Simulation summary

When PuB12 (plutonium dodecaboride) (Fm-3m) is calculated with PET-OMat-S (machine-learned potential), the volume is 8.0 Å³ per atom.

We ran DFT-PBEsol on NiPdSn8 (C222) and found that its density of states within about 0.4 eV of the Fermi level is 0.404 states/eV per atom and its energy of mixing from PdSn4 and NiSn4 in the Ccce structure is -0.376 meV/atom.

When Pt substituting for Ni in PdNiGe (P4/nmm) (1 in 8) is calculated with DFT-PBEsol, the density of states within about 0.4 eV of the Fermi level is 0.228 states/eV per atom.

We ran sX-LDA on Bi3SbS6 (Cmc21) and found that its computed smallest direct gap is 1.752 eV.

When Ga2S5 (I4/m) is calculated with DFT-HSE06, the volume is 21.4 Å³ per atom.

When CsNaHgTe2 (C2/m) is calculated with DFT-HSE06, the computed widest gap near the Fermi level is 2.439 eV and the computed gap between filled and empty levels is 2.439 eV.

We ran DFT-PBEsol on a neutral Y antisite on the Pd site (YPd) in Y3Pd3Ag2 (P63/mcm) (32-atom cell) and found that its density of states within about 0.4 eV of the Fermi level is 0.642 states/eV per atom.

When Cu2ZrTe3 (C2/m) is calculated with DFT-HSE06, the computed band gap is 0.40 eV.

We ran DFT-r2SCAN on Sn on the Ti site (SnTi) (site 1 of 6) in Ti2CN (P3m1) (1 in 24) and found that its lattice constant a is 3.038 Å, its lattice constant c is 14.91 Å, its mean distance from the doped site to its 6 nearest neighbours is 2.205 Å and its change in volume per atom is 1.340 %.

We ran OFR2 on Sr2P (Fd-3m) (remark: doubtful: it includes the strain energy of another functional's geometry) and found that its formation energy is -0.95 eV per atom.

We ran r2SCAN+rVV10 on Ni on the Al site (NiAl) (14-fold site) in LuMn4Al8 (C2/m) (1 in 16) and found that its substitution energy is 0.81 eV.

When the (001) face of BiCoO3 (bismuth cobaltate) (Pnma) (10.6 Å film) is calculated with DFT (LDA) (remark: doubtful: it includes the strain energy of another functional's geometry), the surface energy is 1.09 J/m².

When Sr2CaIn2As4 (C2/m) is calculated with DFT-PBEsol (remark: doubtful: the gap is so narrow that the bands may be inverted), the hole mass (harmonic mean over directions) is 0.169 m_e.

When RuIr3Co(001) surface (C2/m) (10.1 Å film) is calculated with vdW-DF2 (remark: doubtful: it includes the strain energy of another functional's geometry), the surface energy is 2.25 J/m².

When Pt3Cu4 (I4/mmm) is calculated with SevenNet-0 (machine-learned potential), the volume is 13.4 Å³ per atom.

We ran HSEsol on the neutral Ba vacancy (VBa) in BaRu2BP (I4mm) (25-atom cell) (remark: doubtful: the average over energy may be far from the value at the Fermi level itself, and can even change the other way) and found that its density of states within about 0.4 eV of the Fermi level is 0.263 states/eV per atom.

When the (001) surface of IrBiTe (P213) (16.3 Å film) is calculated with HSE12 (remark: doubtful: it includes the strain energy of another functional's geometry), the surface energy is 0.97 J/m².

We ran DFT-HSE06 on TaIr5(100) surface (Cmmm) (3.9 Å film) and found that its computed band gap is 0.00 eV.

When a neutral Ni antisite on the Zr site (NiZr) (next to 5 As, 1 Ni and 4 Pd) in Zr3Pd3NiAs4 (Pm) (33-atom cell, from the pure elements) is calculated with DFT-PBEsol, the formation energy is 3.14 eV.

When Re on the Mo site (Re_Mo) in TaVMoRu (P4mm) (1 in 8) is calculated with DFT-r2SCAN, the density of states within about 0.4 eV of the Fermi level is 0.550 states/eV per atom.

When a neutral Zr vacancy in Hf3Zr3NiBi2 (P31m) (27-atom cell) is calculated with DFT-PBEsol, the density of states within about 0.4 eV of the Fermi level is 0.866 states/eV per atom.

We ran DFT-HSE06 on GaMoO4F (P4/nmm) and found that its computed band gap is 4.63 eV.

We ran DFT (LDA) on CsRbNbVN4 (F-43m) (remark: doubtful: the cell and its end members may not have kept one structure) and found that its energy of mixing from CsRbV2N4 and CsRbNb2N4 in the F-43m structure is 6.437 meV/atom.

When MgMnF4(001) surface (C2/c) (7.3 Å film) is calculated with r2SCAN+rVV10, the electron affinity is 3.01 eV.